Computed values

Q: What does GGA-PBEsol give for a (110) film of VNi (about 9 Å thick ({100} on the underlying cubic axes), with Pd for the outermost Ni)?
A: The work function is 4.74 eV.

Q: What does r²SCAN give for a neutral Rh-on-Pt antisite in YRhPtSi2 (space group I-4m2) (25-atom cell)?
A: The density of states within about 0.4 eV of the Fermi level is 0.475 states/eV per atom.

Q: What does MS0 give for the neutral Pd(Sc) defect in Ni1 Pd2 Sc1 (space group P4/mmm, No. 123) (32-atom cell)?
A: The density of states within about 0.4 eV of the Fermi level is 0.572 states/eV per atom, the spin polarisation near the Fermi level is -51.96 % and the largest spin moment on one atom is 0.824 μB.

Task: estimate the HSE result for the (010) surface of Ga6P5Sb (space group Cm) (17.6 Å film).
Answer: electron affinity 4.12 eV

Q: What does GGA-PBEsol give for the (100) surface of As1 Ba2 Sb1 Zn1 (space group P21/m, No. 11) (14.9 Å film)?
A: The surface energy is 0.31 J/m2.

Q: What does PET-OMAD-S (machine-learned potential) give for a neutral N interstitial in Zr3N2S (space group P63/mmc) (48-atom cell, from the pure elements)?
A: The defect formation energy is 1.66 eV.

Task: estimate the rev-vdW-DF2 result for the (101) surface of Cu1 Sr2 (space group I4/mcm, No. 140) (10.3 Å film).
Answer: density of states within about 0.2 eV of the Fermi level 0.806 states/eV per atom

Task: estimate the SevenNet-0 (machine-learned potential) result for the neutral V(Pd) defect (14-fold site) in Al3 Pd4 Y1 (space group R-3m, No. 166) (32-atom cell, from the pure elements).
Answer: defect formation energy 1.92 eV

Q: What does HSE12s+SOC give for the neutral Sn(i) defect in Cs2 Sn1 Te4 Zn2 (space group P-1, No. 2) (27-atom cell)?
A: The computed widest gap near the Fermi level is 0.645 eV and the computed gap between filled and empty levels is 0.645 eV.

Task: estimate the HSE result for the (110) surface of polar orthorhombic ZrO2 (10.9 Å film).
Answer: computed band gap 5.17 eV
Experimentally, ZrO2 (phase not stated) has a band gap of 5.8 eV (gate oxide).

Task: estimate the r²SCAN result for Ca1 Nb1 Ru3 Ta1 (space group I4/mmm, No. 139).
Answer: density of states within about 0.4 eV of the Fermi level 0.554 states/eV per atom, shear modulus (Hill average) 79.74 GPa, Young's modulus (Hill average) 201.6 GPa, energy of mixing from CaNb2Ru3 and CaTa2Ru3 in the P4/mmm structure 0.924 meV/atom, Poisson's ratio (Hill average) 0.264 and longitudinal speed of sound in a polycrystal 5.006 km/s

Q: What does HSE give for the Ga(Al) defect in ordered AlAs0.5Sb0.5 (space group I-42d, No. 122) (3.12% Ga)?
A: The lattice constant a is 5.928 Å, the lattice constant c is 11.81 Å, the mean distance from the doped site to its 4 nearest neighbours is 2.566 Å and the change in volume per atom is -0.026 %.